First-principles data

rhombohedral Y2LuAlO6 (#148), neutral missing Y atom (VY), supercell size: 30 atoms; GGA-PBEsol (remark: doubtful: the moment doesn't fit the electron count, so bands are partly filled on this k-mesh); net spin moment of the cell 1.907 μB; largest spin moment on one atom 0.434 μB
trigonal Ca2MgO3 (#164); r2SCAN+D3(BJ); hole mass (harmonic mean over directions) 0.940 m_e
SrCaGeS4 (Fdd2); PET-OMat-S (machine-learned potential); bulk modulus 42 GPa
BaCaCuAl (R3m), neutral Al vacancy, 28-atom cell, from the pure elements; r²SCAN; formation energy 1.05 eV
wurtzite InBi(11-20) slab, thickness t = 9.5 Å; HSE (remark: doubtful: it includes the strain energy of another functional's geometry); surface energy 0.24 J/m²
tetragonal CaTiIr2Ge (#119); r2SCAN+SOC; density of states within about 0.4 eV of the Fermi level 0.618 states/eV per atom
In4TeS (C2/m); HSE (remark: doubtful: it includes the strain energy of another functional's geometry); formation energy -0.24 eV per atom
MgZr2Sn (I4/mmm), (100) surface, 8.6 Å film; r²SCAN; density of states within about 0.2 eV of the Fermi level 0.856 states/eV per atom